[strained cells' stresses (r2SCAN+rVV10)] CdI2-type germanium disulphide: longitudinal elastic constant supplied to AMSET = 79 GPa